{"compound": "NbO4V(010) surface", "space_group": "Pbcn, orthorhombic", "system": "17.2 Å thick film", "method": "DFT (PBEsol)", "specific surface energy [J m⁻²]": 1.70}
{"compound": "NiRh3(110) surface", "space_group": "Pmmm, orthorhombic", "system": "6.5 Å thick film", "method": "r2SCAN meta-GGA", "remark": "doubtful", "specific surface energy [J m⁻²]": 2.02}
{"compound": "AlIrNiY2(100) surface", "space_group": "Imm2, orthorhombic", "system": "4.1 Å thick film", "method": "SevenNet-0 (machine-learned potential)", "specific surface energy [J m⁻²]": 1.21}
{"compound": "LaRh2Si2(100) surface", "space_group": "I4/mmm, tetragonal", "system": "8.2 Å thick film", "method": "r2SCAN meta-GGA", "specific surface energy [J m⁻²]": 1.59}
{"compound": "ordered Ta0.5Nb0.5W0.5Mo0.5(110) surface", "space_group": "P4mm, tetragonal", "system": "4.5 Å thick film", "method": "MACE-MPA-0 (machine-learned potential)", "specific surface energy [J m⁻²]": 2.63}
{"compound": "AlCu2(10-10) surface", "space_group": "P-3m1, trigonal", "system": "7.1 Å thick film", "method": "HISS", "remark": "doubtful: it includes the strain energy of another functional's geometry", "specific surface energy [J m⁻²]": 1.61}
{"compound": "InGa2BAs4", "space_group": "R3m", "system": "(11-20) surface, 5.9 Å film", "method": "HSE03", "remark": "doubtful: it includes the strain energy of another functional's geometry", "specific surface energy [J m⁻²]": 0.41}
{"compound": "Ti3InS6", "space_group": "R-3", "system": "(11-20) surface, 8.7 Å film", "method": "rev-vdW-DF2", "remark": "doubtful: it includes the strain energy of another functional's geometry", "specific surface energy [J m⁻²]": 0.55}
{"compound": "FeRu2Ta(110) surface", "space_group": "Fm-3m, cubic", "system": "4.3 Å thick film", "method": "PET-OMat-S (machine-learned potential)", "specific surface energy [J m⁻²]": 2.34}
{"compound": "tin arsenide (SnAs)", "space_group": "P63/mmc, hexagonal", "system": "(10-10) surface, 10.3 Å thick film", "method": "HSE06 hybrid DFT", "remark": "doubtful: it includes the strain energy of another functional's geometry", "specific surface energy [J m⁻²]": 0.53}
{"compound": "Hf5N2Zr2(010) surface", "space_group": "C2/m, monoclinic", "system": "4.4 Å thick film", "method": "DFT (PBEsol)", "specific surface energy [J m⁻²]": 1.71}
{"compound": "Ag3Cu2Al3", "space_group": "R3m", "system": "(11-20) surface, 7.1 Å film", "method": "r2SCAN meta-GGA", "specific surface energy [J m⁻²]": 1.09}
{"compound": "NTaW(10-10) surface", "space_group": "P31m, trigonal", "system": "18.0 Å thick film", "method": "r2SCAN+D3(BJ)-ATM", "specific surface energy [J m⁻²]": 2.93}
{"compound": "Co2Mg3Y2(100) surface", "space_group": "Cmmm, orthorhombic", "system": "9.3 Å thick film", "method": "HISS", "remark": "doubtful: it includes the strain energy of another functional's geometry", "specific surface energy [J m⁻²]": 1.20}
{"compound": "NiPtZn3(001) surface", "space_group": "C2/c, monoclinic", "system": "6.4 Å thick film", "method": "SG4", "remark": "doubtful: it includes the strain energy of another functional's geometry", "specific surface energy [J m⁻²]": 1.49}
{"compound": "ordered Ta0.6Nb0.4C(010) surface", "space_group": "Immm, orthorhombic", "system": "4.4 Å thick film", "method": "DFT (PBEsol)", "specific surface energy [J m⁻²]": 1.95}